an antiparallel bilayer of HfS2 in AbC CbA stacking (under a vertical pressure of 2 GPa, sites lettered from the bottom, anions in capitals) was studied in r2SCAN+rVV10 (remark: not checked against measurements), where its energy (enthalpy) with respect to AbC AcB stacking equals 127.49 meV per unit cell and its vdW gap d$_{vdW}$ (atomic plane to atomic plane) equals 3.311 Å.

V_O near the m-HfO$_2$(001)/a-SiO$_2$ interface (at a depth of 3.4 Å in amorphous SiO$_2$ from interface 1, 2-fold coordinated by Si) was studied in r2SCAN meta-GGA (remark: one site in one model; one charge is only metastable; the same calculation in HSE06 missed its lab check), where its height of the 0/-1 charge-state transition level above the valence band maximum of monoclinic HfO$_2$ equals 5.08 eV, its height of the 0/-2 charge-state transition level above the valence band maximum of monoclinic HfO$_2$ equals 5.05 eV and its height of the -1/-2 charge-state transition level above the valence band maximum of monoclinic HfO$_2$ equals 5.01 eV.

trisilylamine adsorbed on Si(100)-(2×1), with one Cl on each dimer atom (molecular adsorbate, areal density 0.85 nm⁻²) was studied in r2SCAN+rVV10, where its energy cost of deforming the surface to its adsorbed geometry equals 0.00 eV, its distortion energy of the adsorbate, E$_{dist}$,ads equals 0.01 eV, its interaction energy of the deformed adsorbate and surface equals -0.34 eV and its nonlocal correlation contribution to the adsorption energy (dispersion) equals -0.25 eV.

Within r2SCAN meta-GGA, Si$_3$Ge (space group P-4m2) in which B replaces 2.08% of the Ge atoms (2.5×10²⁰ cm⁻³) (periodically doped ordered alloy, neutral impurities, r2SCAN cell parameters from before doping, excluding SOC) (remark: the same calculation in HSE06 missed its lab check) is found to have an optical (conductivity) effective mass of holes of 0.319 mₑ and an unscreened plasma frequency of 1.04 eV.

A Zn atom (bonded to 4 O; 2.54 Å from the defect) at an O vacancy (charge +2; the missing O was bonded to 1 In and 3 Zn; nearest metals Zn at 2.0 Å, In at 2.3 Å, Zn at 2.4 Å, Zn at 2.5 Å and In at 3.6 Å) in amorphous InGaZnO_x (In/Ga/Zn molar ratio 5/1/6) was studied in r2SCAN meta-GGA (remark: not checked against measurements; a learned potential made the glass; without the cell's charged background, about 0.2 eV higher per unit of positive charge; with the core hole its sign may differ), where its Zn 1s BE shift (initial state only) vs. mean Zn BE of the defect-free film equals 0.55 eV and its Zn 1s BE shift (initial state only, same atom, defective minus pristine) equals 0.56 eV.

Tetraisopropoxohafnium adsorbed on a full inhibitor layer of acetylacetone (enol) (bound by Hacac + NH2* → C5H7O2* + NH3; 3.4 per nm²), less one molecule per cell, on a-Si$_3$N$_4$ with 4.3 NH$_2$/nm² and 4.3 NH/nm² (1.16 nm² supercell, gas pressure 10 Pa) was studied in transition-state theory on HSE06-D3(BJ)//r2SCAN+rVV10 (remark: not checked against measurements; crowded by its periodic images; one patch of a glass that a learned potential made; the slab has a lower form; with estimated vibrations), where its common logarithm of the fraction of sites occupied by the intact molecule at equilibrium at 250 °C, disregarding reactions equals -7.3.

Within RPBE on rescaled r2SCAN geometries, a free-standing 0.46 nm diameter [100] nanowire of Mo2N in I41/amd (6 atoms per repeat, as Mo4N2) (remark: this method missed its lab check on elements' work functions; run without spin, though it may be magnetic) is found to have a work function Φ of 3.38 eV.

the gas-phase reaction GaCl2(dmp) → GaCl2 + dmp (dmp: 3-dimethylaminopropyl) was studied in a collision-limit estimate on r2SCAN-D4//PBE0-D3(BJ) (remark: not checked against measurements), where its log10 k$_∞$ (s⁻¹), upper bound, 200 °C equals -20.7, its log10 k$_∞$ (s⁻¹), upper bound, 300 °C equals -13.4 and its log10 k$_∞$ (s⁻¹), upper bound, 400 °C equals -8.3.

Within r2SCAN+rVV10, a free-standing ($\bar{1}$11) slab of monoclinic (P21/c) Hf$_{0.5}$Zr$_{0.5}$O$_2$ with 5 cation layers (Hf planes alternating with Zr planes, H$_2$O coverage: 6 per 44 Å² cell on each face) (remark: not checked against measurements; some molecules are loosely bound and turn easily; sensitive to the arrangement of H) is found to have an average bond length of 3-fold coordinated O at the surface with the lower vacuum level of 2.12 Å, a mean net Bader charge of O with 3 nearest-neighbor cations at the face with the lower E$_{vac}$ of -1.32 e, an average bond length of 4-fold coordinated O at the surface with the lower vacuum level of 2.18 Å, a mean net Bader charge of O with 4 nearest-neighbor cations at the face with the lower E$_{vac}$ of -1.35 e, an average bond length d of OH with 1 cation neighbor on the lower-vacuum-level side of 2.22 Å and an atoms-in-molecules (AIM) charge averaged over OH species bonded to 1 cation on the face with the lower-lying vacuum level of -0.71 e.

Within ωB97M(2)//PBE0-D3(BJ), the gas-phase reaction Co(acac)(CO)2 → Co(acac)(CO) + CO (acac: acetylacetonato) (remark: this method missed its lab check; a ground state's spin is unsure) is found to have a bond-breaking enthalpy at 298 K of 106.4 kJ mol⁻¹.

A free-standing 1.27 nm thick (10-10) film of TaN in P$\bar{6}$m2 (thickness: 10 atomic layers, surfaces: nonequivalent, top termination: Ta, temperature: 300 K, current direction: [1$\bar{2}$10]) was studied in RPBE on rescaled r2SCAN geometries (remark: not checked against measurements; a slightly lower magnetic state may exist), where its conductance per unit width in the ballistic limit (Fermi energy shifted by -0.2 eV) equals 8.99 G₀/nm, its conductance per unit width in the ballistic limit (Fermi energy shifted by -0.1 eV) equals 8.67 G₀/nm, its conductance per unit width in the ballistic limit (Fermi energy shifted by +0.1 eV) equals 8.13 G₀/nm and its conductance per unit width in the ballistic limit (Fermi energy shifted by +0.2 eV) equals 7.20 G₀/nm.

the gas-phase reaction AlMe2Cl → AlMeCl + Me was studied in r2SCAN-D4//PBE0-D3(BJ) (remark: not checked against measurements), where its bond-breaking enthalpy at 298 K equals 320.3 kJ mol⁻¹.

the gas-phase reaction Al(CH3CH(CH3)O)(C2H5)2 → Al(CH3CH(CH3)O)(C2H5) + C2H5 was studied in a collision-limit estimate on ωB97M-V//PBE0-D3(BJ) with Lindemann falloff (remark: not checked against measurements), where its log10 of the upper-bound rate coefficient in s⁻¹ (300 °C, 100 Pa N$_2$ buffer gas) equals -9.7.

monoclinic (P21/c) ZrO2 with Sr on 3.12% of the cation sites and compensating vacancies on 1.56% of the O sites (stress-free, one quasi-random Zr31SrO63 cell) was studied in HSE06 hybrid DFT (remark: not checked against measurements), where its mean high-frequency relative permittivity equals 4.46.

Within r2SCAN+rVV10, H2 adsorbed on Cu2O(100) with 5.6 bridging OH per nm² (a model of copper's native oxide), carrying the product of RuCp2 → C10H9Ru* + H* (by C-H scission, and then H2O leaves to the gas, taking the surface's OH with it) (1.43 nm² cell) (remark: the precursor's own reaction is doubtful) is found to have a change in the cell's dipole moment on adsorption (positive if its positive end points outward) of 0.00 e Å, a shift in the adsorption energy due to zero-point vibrations of 0.05 eV and a harmonic adsorption entropy at 250 °C and 1 bar of -68 J/(mol K).

Within HSE06 hybrid DFT, an O vacancy in zircon (ZrSiO$_4$) (charge -1, spin 1/2, about Cs symmetry, nucleus: O with 1 Si at 1.63 Å and 2 Zr at 2.14 to 2.26 Å, 3.98 Å from the atom with the most spin, mean of 2 alike) is found to have a ¹⁷O A-tensor eigenvalue of smallest magnitude of -5.05 MHz, a ¹⁷O A-tensor eigenvalue of intermediate magnitude of -5.15 MHz, a ¹⁷O principal hyperfine coupling constant (largest in magnitude) of -7.23 MHz and a core-polarization contribution to the ¹⁷O isotropic hyperfine coupling constant of 0.30 MHz.